Calculated properties

Q: What does GGA-PBEsol give for 4H-SiC (P63mc) (ε = +3% along [0001], all other strain components zero)?
A: The conduction-band effective mass is 0.34 m₀.
In experiments on unstrained SiC (4H, P63mc), the electron mass is 0.36 m_e (conductivity).